Relaxed structures from a DFT study of an ordered monolayer of the amine C12H27N (R-NH2 → RNH2*, R = dodecyl) on bare RuAl(110)

They can include metastable forms, forms that only their symmetry keeps from distorting, and reference structures, such as a clean host or a free molecule. Many lattices were held, and may come from another functional. Learned potentials proposed many of the starting structures, and made any amorphous part.

A slab (12 Al, 24 C, 54 H, 2 N and 12 Ru atoms), relaxed in rev-vdW-DF2 with the first 12 atoms held:
104
Lattice="-5.9535 4.2098 0 -2.9768 -4.2098 0 0 0 42" pbc="T T F"
Ru -2.977 -2.105 1
Al -7.442 0 1
Al -4.465 0 1
Al -1.488 0 1
Ru -5.954 2.105 1
Ru -2.977 2.105 1
Al -4.465 -2.105 3.105
Al -1.488 -2.105 3.105
Ru -5.954 0 3.105
Ru -2.977 0 3.105
Ru 0 0 3.105
Al -4.465 2.105 3.105
Ru -2.98 -2.105 5.205
Al -7.469 0.002 5.221
Al -4.44 0 5.198
Ru -5.953 2.104 5.199
Ru -2.98 2.107 5.196
Al -1.494 -0.002 5.281
Al -4.475 -2.154 7.27
Al -1.475 -2.063 7.267
Ru -5.914 0.023 7.262
Al -4.441 2.139 7.289
Ru -8.88 0.005 7.453
Ru -3.055 -0.01 7.463
H -7.576 0.519 9.594
N -2.987 -0.044 9.719
N -8.533 0.146 9.701
H -2.103 -0.545 9.852
H -2.825 0.943 9.947
H -3.175 -3.31 10.059
H -4.392 -1.543 10.09
H -6.377 2.508 10.305
H -4.63 2.637 10.425
H -4.92 0.077 10.509
C -4.052 -0.606 10.572
C -5.565 3.198 10.612
H -2.767 -1.57 12.016
C -3.623 -0.865 12.016
C -5.719 3.572 12.083
H -0.689 -0.034 12.199
H -5.179 -2.32 12.384
H -7.859 0.013 12.398
H -3.248 0.072 12.47
H -6.517 1.625 12.552
C -4.744 -1.434 12.887
H -5.564 -0.695 12.964
H -4.825 1.835 13.022
C -5.805 2.35 12.994
H -3.469 -2.586 14.206
C -4.272 -1.827 14.289
H -1.283 -1.014 14.371
C -6.257 2.682 14.415
H -2.883 0.974 14.697
H -3.808 -0.948 14.776
H -7.039 0.715 14.827
H -5.554 3.406 14.871
C -5.385 -2.363 15.188
H -6.18 -1.599 15.285
C -6.372 1.453 15.314
H -5.383 0.962 15.398
H -1.134 0.669 16.485
C -4.899 -2.77 16.58
H -1.944 -1.957 16.623
C -6.905 1.769 16.71
H -3.52 0.047 17.001
H -4.417 -1.9 17.066
H -7.677 -0.207 17.118
H -6.245 2.513 17.196
C -3.037 0.918 17.486
C -7.018 0.538 17.607
H -3.826 1.69 17.579
H -6.025 0.054 17.692
H -1.768 -0.254 18.793
H -2.595 -2.888 18.923
C -2.558 0.517 18.881
C -7.552 0.845 19.005
H -4.151 -0.881 19.296
H -2.079 1.389 19.367
H -5.341 3.078 19.416
H -6.896 1.593 19.49
C -3.679 -0.003 19.779
C -7.648 -0.391 19.896
H -4.474 0.765 19.854
H -6.654 -0.876 19.955
H -2.422 -1.156 21.118
C -3.218 -0.389 21.185
H -3.194 -3.828 21.256
C -8.151 -0.098 21.309
H -4.786 -1.812 21.593
H -2.755 0.489 21.674
H -5.951 2.142 21.715
H -7.483 0.641 21.792
C -4.353 -0.911 22.067
H -5.165 -0.161 22.093
H -4.269 2.366 22.202
C -5.257 2.863 22.186
H -3.11 -1.998 23.496
C -3.91 -1.239 23.491
H -0.745 -0.571 23.629
C -5.708 3.155 23.615
H -3.52 -0.341 24
H -4.744 -1.628 24.097
H -7.977 -0.377 24.122
H -5.776 2.235 24.217

A slab (12 Al, 24 C, 54 H, 2 N and 12 Ru atoms), relaxed in rev-vdW-DF2 with the first 12 atoms held:
104
Lattice="8.9303 0 0 0 4.2098 0 0 0 42" pbc="T T F"
Al 1.488 0 1
Al 4.465 0 1
Al 7.442 0 1
Ru 0 2.105 1
Ru 2.977 2.105 1
Ru 5.954 2.105 1
Ru 0 0 3.105
Ru 2.977 0 3.105
Ru 5.954 0 3.105
Al 1.488 2.105 3.105
Al 4.465 2.105 3.105
Al 7.442 2.105 3.105
Al 4.444 0 5.195
Al 7.468 0 5.218
Ru 0.006 2.104 5.209
Ru 2.975 2.107 5.213
Ru 5.954 2.105 5.186
Al 1.49 0.001 5.263
Ru 5.928 0.011 7.265
Al 1.478 2.113 7.281
Al 4.471 2.116 7.287
Al 7.418 2.111 7.256
Ru 3.019 0.004 7.432
Ru 8.894 4.206 7.44
H 7.476 0.324 9.444
N 8.437 0.008 9.685
N 2.893 0.111 9.673
H 1.992 0.599 9.732
H 4.224 1.691 10.036
H 7.642 2.364 10.043
H 2.723 3.356 9.977
H 8.904 0.779 10.165
H 4.806 0.106 10.517
C 3.908 0.754 10.532
H 0.413 2.556 10.575
C 8.345 3.044 10.552
H 2.52 1.677 11.902
H 6.954 3.954 11.923
C 3.42 1.027 11.954
C 7.864 3.323 11.977
H 3.08 0.084 12.424
H 0.334 0.718 12.435
H 7.544 2.369 12.438
H 4.837 2.618 12.357
C 4.465 1.697 12.847
H 5.345 1.031 12.943
H 0.863 3.321 12.945
C 8.905 3.981 12.882
H 3.047 2.701 14.136
H 7.496 0.717 14.222
C 3.924 2.031 14.238
C 8.376 0.046 14.289
H 3.538 1.106 14.709
H 8 3.312 14.727
H 5.33 3.611 14.714
H 0.864 1.605 14.793
C 0.477 0.664 15.232
C 4.944 2.681 15.172
H 5.82 2.011 15.282
H 1.35 4.196 15.314
H 3.497 3.666 16.446
H 7.972 1.619 16.536
C 8.846 0.943 16.625
C 4.37 2.992 16.556
H 3.975 2.061 17.005
H 8.454 0.002 17.057
H 5.771 0.352 17.075
H 1.328 2.496 17.157
C 5.376 3.626 17.516
C 0.928 1.558 17.589
H 6.249 2.953 17.63
H 1.796 0.877 17.691
H 3.915 0.39 18.782
H 8.4 2.52 18.864
C 4.784 3.921 18.895
C 0.34 1.841 18.97
H 4.381 2.986 19.328
H 8.866 0.902 19.394
H 6.182 1.271 19.447
H 1.741 3.393 19.535
C 5.78 0.332 19.874
C 1.335 2.452 19.955
H 6.65 3.864 19.987
H 2.203 1.771 20.065
H 4.314 1.298 21.139
H 8.794 3.41 21.219
C 5.178 0.612 21.25
C 0.729 2.726 21.331
H 0.316 1.785 21.742
H 4.765 3.883 21.667
H 6.58 2.153 21.83
H 2.13 0.054 21.912
C 6.171 1.212 22.244
C 1.717 3.326 22.329
H 7.034 0.527 22.351
H 2.578 2.64 22.44
H 4.709 2.176 23.548
H 0.246 0.082 23.621
C 5.557 1.475 23.619
C 1.099 3.596 23.7
H 5.18 0.543 24.069
H 0.725 2.666 24.158
H 6.291 1.911 24.316
H 1.828 4.041 24.395

A slab (12 Al, 24 C, 54 H, 2 N and 12 Ru atoms), relaxed in rev-vdW-DF2 with the first 12 atoms held:
104
Lattice="-5.9535 4.2098 0 -2.9768 -4.2098 0 0 0 42" pbc="T T F"
Ru -2.977 -2.105 1
Al -7.442 0 1
Al -4.465 0 1
Al -1.488 0 1
Ru -5.954 2.105 1
Ru -2.977 2.105 1
Al -4.465 -2.105 3.105
Al -1.488 -2.105 3.105
Ru -5.954 0 3.105
Ru -2.977 0 3.105
Ru 0 0 3.105
Al -4.465 2.105 3.105
Ru -2.98 -2.104 5.194
Al -4.493 0.001 5.221
Al -1.464 -0.001 5.196
Ru -5.955 2.105 5.206
Ru -2.977 2.103 5.201
Al -7.444 -0.002 5.28
Al -4.445 -2.071 7.286
Ru -2.939 0.022 7.261
Al -7.454 2.051 7.265
Al -4.454 2.148 7.274
Ru -5.902 0.006 7.456
Ru -0.08 -0.011 7.456
H -4.566 0.421 9.593
N -0.07 -0.021 9.711
N -5.545 0.117 9.71
H -2.963 -3.234 9.933
H -8.093 -0.462 9.891
H -1.379 -1.614 10.005
H -6.086 0.914 10.061
H -6.466 -1.696 10.262
H -2.048 -0.038 10.386
H -4.727 -1.636 10.495
C -1.139 -0.658 10.506
C -5.65 -1.038 10.622
C -0.787 -0.895 11.976
H -5.803 2.723 12.029
C -5.881 -0.657 12.082
H -6.75 0.032 12.132
H -4.324 0.849 12.24
H -2.914 -3.142 12.329
H -1.572 -1.534 12.424
H -6.19 -1.563 12.635
C -4.699 -0.021 12.814
C -0.64 0.368 12.822
H -3.863 -0.745 12.86
H -1.614 0.893 12.865
H -8.098 -0.441 14.182
C -0.145 0.076 14.239
C -5.093 0.413 14.228
H -5.881 1.189 14.162
H -2.327 -2.161 14.614
H -3.461 1.79 14.594
H -0.836 -0.64 14.726
H -5.564 -0.446 14.745
C -2.987 -2.893 15.119
C -3.947 0.932 15.095
H -3.973 -2.399 15.216
H -3.168 0.151 15.188
H -7.391 0.532 16.41
H -5.193 2.139 16.389
C -2.43 -3.198 16.509
C -4.412 1.36 16.488
H -5.772 -1.472 16.887
H -1.662 -1.218 16.904
H -3.079 -3.944 17.007
H -4.904 0.501 16.986
C -2.312 -1.964 17.401
C -3.288 1.878 17.383
H -3.306 -1.485 17.498
H -2.509 1.099 17.487
H -6.715 1.473 18.703
H -4.547 3.084 18.67
C -1.759 -2.265 18.794
C -3.766 2.305 18.772
H -5.137 -0.519 19.175
H -0.998 -0.283 19.193
H -2.406 -3.015 19.289
H -4.258 1.445 19.267
C -5.619 -1.388 19.666
C -1.661 -1.025 19.68
H -2.656 -0.544 19.746
H -4.832 -2.162 19.75
H -6.867 -0.208 20.989
H -6.103 2.422 21.034
C -1.146 -1.309 21.091
C -6.078 -0.982 21.066
H -3.346 -3.545 21.478
H -4.493 0.425 21.457
H -1.81 -2.045 21.584
H -3.575 2.36 21.565
C -4.94 -0.462 21.944
H -4.138 -1.222 21.984
C -1.06 -0.053 21.959
H -2.048 0.442 21.977
C -0.599 -0.333 23.388
C -5.38 -0.105 23.362
H -6.171 0.664 23.353
H -5.561 3.395 23.4
H -5.782 -0.989 23.885
H -1.303 -1.007 23.905
H -3.505 -3.616 23.981
H -4.542 0.285 23.962

A slab (8 Al, 12 C, 27 H, 1 N and 8 Ru atoms), relaxed in rev-vdW-DF2 with the first 8 atoms held:
56
Lattice="-2.9768 4.2098 0 -2.9768 -4.2098 0 0 0 42" pbc="T T F"
Ru -2.977 -2.105 1
Al -4.465 0 1
Al -1.488 0 1
Ru -2.977 2.105 1
Al -1.488 -2.105 3.105
Ru -2.977 0 3.105
Ru 0 0 3.105
Al -1.488 2.105 3.105
Ru -2.976 -2.087 5.201
Al -4.506 -0.002 5.21
Al -1.444 -0.002 5.247
Ru -2.976 2.083 5.201
Al -1.508 -2.067 7.294
Ru -3.028 0.012 7.268
Al -1.5 2.078 7.299
Ru -5.921 0.003 7.483
N -0.265 -0.022 9.709
H -1.231 0.329 9.714
H -3.289 3.193 9.957
H -3.514 -0.214 10.116
H -2.154 -2.524 10.244
C -5.379 0.703 10.686
C -4.121 -0.074 11.038
H -4.413 -1.091 11.371
H -2.975 -3.321 11.616
H -2.812 1.505 11.745
H -1.579 -0.69 12.025
C -3.315 0.603 12.147
C -2.275 -0.309 12.796
H -4.004 0.97 12.934
H -2.785 -1.203 13.203
H -1.059 1.321 13.532
H -2.643 3.434 13.674
C -1.486 0.373 13.913
C -0.364 -0.491 14.486
H -2.179 0.667 14.724
H -3.766 2.768 14.864
H -5.1 1.135 15.225
H -3.734 -0.984 15.404
C -5.54 0.194 15.609
C -4.436 -0.678 16.204
H -3.264 -3.713 16.41
H -1.903 2.593 16.587
H -3.213 0.944 16.945
H -1.856 -1.174 17.143
C -3.662 0.007 17.329
C -2.566 -0.868 17.936
H -4.366 0.318 18.124
H -3.014 -1.806 18.315
H -1.351 0.75 18.691
H -2.96 2.823 18.902
C -1.799 -0.188 19.07
C -3.685 3.137 19.671
H -2.51 0.116 19.86
H -4.116 2.222 20.109
H -3.129 3.658 20.466

A slab (8 Al, 12 C, 27 H, 1 N and 8 Ru atoms), relaxed in rev-vdW-DF2 with the first 8 atoms held:
56
Lattice="5.9535 0 0 0 4.2098 0 0 0 42" pbc="T T F"
Al 1.488 0 1
Al 4.465 0 1
Ru 0 2.105 1
Ru 2.977 2.105 1
Ru 0 0 3.105
Ru 2.977 0 3.105
Al 1.488 2.105 3.105
Al 4.465 2.105 3.105
Al 1.509 0.002 5.227
Al 4.445 0.002 5.223
Ru 0.003 2.106 5.199
Ru 2.972 2.107 5.206
Al 1.495 2.101 7.307
Al 4.463 2.102 7.273
Ru 0.012 4.202 7.283
Ru 2.993 0.006 7.455
H 5.133 3.767 9.734
N 3.081 4.135 9.703
H 2.71 3.195 9.879
H 2.377 0.577 10.068
H 4.671 1.154 10.311
C 4.393 0.088 10.37
H 0.456 2.893 11.539
C 4.459 3.769 11.801
H 3.93 2.796 11.851
H 0.5 0.316 12.219
C 5.904 3.564 12.264
H 3.922 0.233 12.5
H 1.941 1.954 13.344
H 5.405 2.046 13.72
C 0.06 2.971 13.668
H 2.109 3.572 14.033
C 1.496 2.652 14.083
H 5.563 3.668 14.402
H 3.471 0.996 15.153
H 0.98 1.129 15.532
C 1.604 2.043 15.48
H 3.662 2.614 15.836
C 3.037 1.702 15.89
H 1.169 2.745 16.219
H 4.996 0.033 16.972
H 2.508 0.189 17.346
C 3.139 1.098 17.29
H 5.199 1.659 17.632
C 4.569 0.751 17.701
H 2.709 1.807 18.025
H 0.579 3.31 18.772
C 4.683 0.165 19.109
H 4.055 3.465 19.183
H 0.793 0.731 19.412
C 0.168 4.034 19.503
H 4.262 0.883 19.841
C 0.294 3.464 20.915
H 5.638 2.553 21.032
H 1.336 3.204 21.156
H 5.903 4.192 21.667

A slab (8 Al, 12 C, 27 H, 1 N and 8 Ru atoms), relaxed in rev-vdW-DF2 with the first 8 atoms held:
56
Lattice="-2.9768 4.2098 0 -2.9768 -4.2098 0 0 0 42" pbc="T T F"
Ru -2.977 -2.105 1
Al -4.465 0 1
Al -1.488 0 1
Ru -2.977 2.105 1
Al -1.488 -2.105 3.105
Ru -2.977 0 3.105
Ru 0 0 3.105
Al -1.488 2.105 3.105
Ru -2.978 -2.122 5.197
Al -4.421 0.001 5.236
Al -1.531 0 5.231
Ru -2.975 2.126 5.199
Al -4.461 -2.1 7.298
Al -1.498 -2.107 7.285
Ru -0.007 -0.006 7.272
Ru -2.972 -0.015 7.484
N -3.084 0.314 9.708
H -2.977 1.333 9.741
H -4.067 0.116 9.927
H -2.635 -2.382 10.247
H -1.18 -0.368 10.249
C -2.189 -0.316 10.703
C -2.661 -1.701 11.121
H -3.723 -1.648 11.435
H -2.123 0.325 11.606
H -5.202 -0.138 11.983
H -3.734 1.921 11.973
C -1.821 -2.238 12.28
C -5.242 0.607 12.801
H -3.328 -3.551 13.103
H -1.849 -1.512 13.117
H -3.339 0.091 13.697
H -1.766 2.212 13.701
C -4.408 0.121 13.985
C -4.829 -1.249 14.512
H -4.474 0.863 14.804
H -2.925 2.983 14.785
H -1.303 0.376 15.439
H -2.935 -1.706 15.456
C -4.012 -1.704 15.719
C -1.43 1.127 16.244
H -4.118 -0.96 16.532
H -2.51 1.121 16.489
H -2.526 -3.489 17.233
H -3.822 2.774 17.213
C -0.63 0.701 17.474
C -1.009 -0.679 18.005
H -2.094 -0.705 18.224
H -3.747 -2.758 18.275
H -5.102 -1.048 19.041
H -3.444 0.978 19.012
C -3.209 3.131 19.26
C -3.594 1.75 19.785
H -0.402 -0.321 20.047
H -4.656 1.719 20.076
H -2.996 1.464 20.665

A slab (20 Al, 24 C, 54 H, 2 N and 20 Ru atoms), relaxed in rev-vdW-DF2 with the first 20 atoms held:
120
Lattice="-8.9303 8.4196 0 -2.9768 -4.2098 0 0 0 42" pbc="T T F"
Ru -2.977 -2.105 1
Al -4.465 0 1
Al -1.488 0 1
Ru -8.93 2.105 1
Ru -5.954 2.105 1
Ru -2.977 2.105 1
Al -10.419 4.21 1
Al -7.442 4.21 1
Al -4.465 4.21 1
Ru -8.93 6.315 1
Al -4.465 -2.105 3.105
Al -1.488 -2.105 3.105
Ru -5.954 0 3.105
Ru -2.977 0 3.105
Ru 0 0 3.105
Al -7.442 2.105 3.105
Al -4.465 2.105 3.105
Ru -8.93 4.21 3.105
Ru -5.954 4.21 3.105
Al -7.442 6.315 3.105
Ru -2.974 -2.099 5.204
Al -7.416 -0.003 5.243
Al -4.492 -0.005 5.214
Al -1.465 0.005 5.234
Ru -8.926 2.101 5.2
Ru -5.957 2.107 5.202
Ru -2.978 2.094 5.204
Al -10.424 4.217 5.226
Al -7.451 4.211 5.196
Ru -8.926 6.323 5.201
Al -4.475 -2.136 7.302
Al -1.478 -2.08 7.287
Ru -3.016 -0.007 7.291
Al -7.448 2.084 7.323
Al -4.485 2.123 7.282
Ru -8.915 4.202 7.322
Ru -5.996 4.212 7.293
Al -7.445 6.312 7.299
Ru -11.864 4.217 7.439
Ru -5.938 -0.004 7.47
N -6.267 -0.07 9.693
H -7.289 0.055 9.689
H -9.137 4.138 9.665
N -8.956 8.375 9.661
H -0.987 -0.38 9.796
H -3.005 -3.265 9.932
H -3.616 0.789 9.913
H -6.089 -1.044 9.959
H -7.891 6.619 10.106
H -5.796 1.874 10.315
C -10.994 3.422 10.53
C -5.637 0.839 10.673
C -9.65 4.116 10.662
C -4.155 0.554 10.859
H -4.007 -0.532 11.018
H -9.811 5.174 10.951
H -4.567 -2.672 11.224
H -6.824 4.226 11.156
H -8.512 2.408 11.339
H -8.462 7.52 11.542
H -6.145 0.743 11.654
C -8.766 3.425 11.697
C -3.565 1.319 12.044
H -3.811 2.398 11.961
C -7.488 4.188 12.044
H -1.811 0.065 12.179
C -2.053 1.147 12.151
H -7.745 5.238 12.281
H -2.426 -2.178 12.471
H -9.352 3.283 12.629
H -4.806 4.409 12.8
H -4.045 0.98 12.983
H -6.476 2.532 13.013
C -6.751 3.58 13.238
H -4.632 -1.291 13.327
H -2.641 -3.642 13.439
C -2.877 -2.56 13.41
C -4.393 -2.373 13.354
C -5.503 4.353 13.659
H -9.17 6.733 13.751
H -5.777 5.399 13.89
H -7.449 3.526 14.098
H -1.87 1.451 14.288
H -5.814 0.362 14.406
C -2.223 -1.87 14.604
H -2.449 -0.786 14.571
H -4.517 2.688 14.627
H -9.412 5.264 14.703
C -9.64 6.348 14.678
C -4.781 3.737 14.857
H -9.982 3.021 15.107
C -6.499 0.286 15.274
H -2.685 -2.245 15.538
H -6.763 1.326 15.538
H -5.477 3.688 15.719
H -0.306 -0.305 15.858
C -9.013 7.03 15.893
H -3.854 0.566 16.008
H -7.276 5.746 16.029
C -7.504 6.829 16.012
H -5.474 -1.4 16.156
C -5.758 -0.369 16.44
H -7.844 3.451 16.51
H -9.503 6.653 16.812
C -4.511 0.395 16.884
H -4.803 1.401 17.242
H -10.106 4.365 17.23
H -6.448 -0.474 17.3
C -9.886 3.281 17.256
C -8.38 3.062 17.392
H -8.142 1.988 17.475
H -3.404 -1.316 17.6
H -1.812 0.673 17.58
C -3.713 -0.322 17.974
H -10.402 2.889 18.153
H -7.972 3.567 18.281
C -2.483 0.461 18.429
H -4.371 -0.517 18.841
H -2.771 1.429 18.87
H -1.903 -0.093 19.184

A slab (20 Al, 24 C, 54 H, 2 N and 20 Ru atoms), relaxed in rev-vdW-DF2 with the first 20 atoms held:
120
Lattice="2.9768 8.4196 0 -5.9535 4.2098 0 0 0 42" pbc="T T F"
Ru -2.977 2.105 1
Ru 0 2.105 1
Al -4.465 4.21 1
Al -1.488 4.21 1
Al 1.488 4.21 1
Ru -2.977 6.315 1
Ru 0 6.315 1
Al -1.488 8.42 1
Al 1.488 8.42 1
Ru -2.977 10.524 1
Ru 0 0 3.105
Al -1.488 2.105 3.105
Ru -2.977 4.21 3.105
Ru 0 4.21 3.105
Al -4.465 6.315 3.105
Al -1.488 6.315 3.105
Al 1.488 6.315 3.105
Ru -2.977 8.42 3.105
Ru 0 8.42 3.105
Al -1.488 10.524 3.105
Ru -0.002 2.101 5.194
Al -4.446 4.21 5.223
Al -1.505 4.21 5.241
Ru -2.974 6.313 5.201
Ru -0.005 6.317 5.198
Al -4.461 8.421 5.201
Al -1.485 8.421 5.227
Al 1.468 8.422 5.239
Ru -2.977 10.535 5.193
Ru 0 10.522 5.204
Al -1.483 2.114 7.281
Ru -5.934 4.212 7.298
Ru 0.039 4.208 7.306
Al -4.458 6.315 7.289
Al -1.485 6.301 7.295
Al 1.498 6.32 7.28
Ru -2.996 8.416 7.324
Al -1.486 10.512 7.286
Ru -0.014 8.415 7.443
Ru -2.994 4.205 7.459
N 0.282 8.293 9.647
N -2.863 4.207 9.703
H 1.079 7.646 9.708
H -1.838 4.198 9.783
H -5.466 5.044 9.845
H -2.582 8.728 9.858
H 0.675 9.212 9.87
H -3.2 3.289 10.011
H -3.277 6.233 10.057
H -1.069 6.908 10.439
C -3.444 5.264 10.564
H -1.539 9.936 10.613
C -0.725 7.933 10.667
C -1.904 8.894 10.727
C -4.931 5.074 10.822
H -1.595 1.946 11.136
H 0.646 2.959 11.168
H -5.109 4.096 11.313
H 1.348 5.257 11.433
H -2.91 5.293 11.537
C 0.485 1.998 11.696
H -0.236 7.908 11.659
H -3.529 10.734 12.044
C -0.992 1.874 12.062
C -2.649 8.757 12.053
H -2.981 7.709 12.182
C -3.851 9.686 12.215
H -1.196 0.873 12.491
H -3.562 2.858 12.495
H -1.269 3.951 12.585
H -4.874 6.262 12.63
H -1.94 8.947 12.883
C -1.463 2.956 13.033
H -0.488 6.105 13.107
C -2.941 2.85 13.412
C 1.482 5.358 13.608
H 0.638 7.345 13.677
H -5.504 3.913 13.845
H 1.155 4.313 13.773
H -3.206 4.949 13.86
C 0.307 6.301 13.852
H -0.151 10.288 13.892
H -0.849 2.915 13.953
C -3.396 3.971 14.346
H -3.689 9.761 14.367
H -2.236 6.987 14.746
C -4.867 3.89 14.751
H -5.071 5.994 15.208
H 1.538 9.174 15.219
H -2.088 11.334 15.237
H -2.768 3.963 15.257
C -0.284 6.201 15.257
H -1.083 8.207 15.297
H -0.632 5.164 15.437
C -1.438 7.175 15.491
C -5.28 5.02 15.695
H 0.512 6.387 16.002
C -0.794 0.763 16.12
H -3.957 7.946 16.375
H -0.986 2.882 16.489
H -4.638 4.992 16.598
H 1.982 8.229 16.646
H -0.354 10.308 16.566
C -2.032 7.105 16.897
H -2.777 9.135 16.941
C -1.196 1.933 17.019
H -2.409 6.08 17.085
C -3.16 8.111 17.126
C -2.664 1.892 17.444
H -1.231 7.274 17.643
H -0.549 1.941 17.916
H 0.246 4.701 18.037
H 0.095 9.401 18.028
H -2.932 2.761 18.066
C -3.764 8.046 18.528
H 1.447 5.887 18.594
C 1.074 4.859 18.746
H -4.155 7.027 18.706
H -2.965 8.2 19.276
H 0.662 4.802 19.765

A slab (20 Al, 24 C, 54 H, 2 N and 20 Ru atoms), relaxed in rev-vdW-DF2 with the first 20 atoms held:
120
Lattice="-8.9303 8.4196 0 -2.9768 -4.2098 0 0 0 42" pbc="T T F"
Ru -2.977 -2.105 1
Al -4.465 0 1
Al -1.488 0 1
Ru -8.93 2.105 1
Ru -5.954 2.105 1
Ru -2.977 2.105 1
Al -10.419 4.21 1
Al -7.442 4.21 1
Al -4.465 4.21 1
Ru -8.93 6.315 1
Al -4.465 -2.105 3.105
Al -1.488 -2.105 3.105
Ru -5.954 0 3.105
Ru -2.977 0 3.105
Ru 0 0 3.105
Al -7.442 2.105 3.105
Al -4.465 2.105 3.105
Ru -8.93 4.21 3.105
Ru -5.954 4.21 3.105
Al -7.442 6.315 3.105
Ru -2.976 -2.098 5.206
Al -7.416 -0.003 5.243
Al -4.492 -0.004 5.211
Al -1.462 0.005 5.234
Ru -8.925 2.102 5.197
Ru -5.957 2.107 5.201
Ru -2.975 2.093 5.207
Al -10.427 4.215 5.228
Al -7.451 4.21 5.198
Ru -8.928 6.32 5.2
Al -4.471 -2.138 7.314
Al -1.489 -2.084 7.282
Ru -3.017 -0.005 7.287
Al -7.452 2.085 7.319
Al -4.482 2.13 7.28
Ru -8.919 4.212 7.327
Ru -5.996 4.209 7.294
Al -7.438 6.312 7.292
Ru -11.869 4.216 7.449
Ru -5.931 0.003 7.466
H -7.264 0.004 9.678
N -6.236 -0.044 9.685
H -9.213 4.668 9.681
N -8.983 8.141 9.668
H -1.056 -0.104 9.809
H -8.835 7.14 9.838
H -3.652 1.026 9.936
H -5.984 -0.997 9.966
H -5.921 1.938 10.283
H -2.384 -2.634 10.38
C -11.168 4.719 10.637
C -5.687 0.923 10.659
C -9.685 4.386 10.656
H -9.536 3.294 10.754
C -4.19 0.766 10.874
H -7.013 5.357 11.015
H -3.95 -0.298 11.063
H -4.657 -2.329 11.353
H -6.199 0.8 11.634
H -11.57 4.559 11.656
C -9.015 5.113 11.822
H -9.26 6.195 11.771
H -4.02 2.666 11.912
C -7.499 4.96 11.928
H -7.232 3.886 11.963
C -3.71 1.61 12.054
C -2.202 1.544 12.272
H -1.903 0.487 12.415
H -7.957 1.926 12.486
H -2.665 -1.572 12.787
H -9.474 4.765 12.771
H -4.222 1.279 12.977
C -6.97 5.667 13.177
H -7.3 6.726 13.16
H -5.003 -0.782 13.321
C -8.432 1.417 13.346
H -5.102 4.576 13.313
C -4.702 -1.839 13.465
C -3.195 -1.914 13.697
H -2.899 -2.972 13.834
H -5.998 2.665 13.996
H -7.45 5.223 14.073
H -0.681 -0.835 14.197
H -2.253 2.033 14.377
C -7.97 2.069 14.649
H -8.362 3.104 14.696
H -3.004 -0.045 14.772
H -6.052 1.068 14.753
C -6.454 2.098 14.83
C -2.711 -1.106 14.898
C -1.201 -1.2 15.106
H -9.841 6.156 15.206
H -8.431 1.535 15.504
H -4.058 3.375 15.538
H -10.586 4.091 15.619
H -3.23 -1.455 15.811
H -0.993 0.638 16.23
H -4.082 1.75 16.236
C -6.021 2.712 16.16
H -6.437 3.734 16.243
C -0.7 -0.426 16.323
C -4.507 2.768 16.349
C -11.095 3.686 16.516
H -7.821 6.831 16.571
H -6.472 2.136 16.991
H -8.553 4.725 17.05
H -5.077 -0.206 17.089
H -1.211 -0.801 17.232
C -4.086 3.34 17.703
H -10.895 5.476 17.71
H -5.105 -1.822 17.833
H -7.493 0.143 17.817
C -10.59 4.414 17.761
C -5.546 -0.812 17.882
C -9.075 4.316 17.931
H -8.757 3.265 18.04
H -4.534 2.728 18.508
H -11.093 3.996 18.653
H -8.723 4.868 18.817
H -5.265 -0.371 18.852
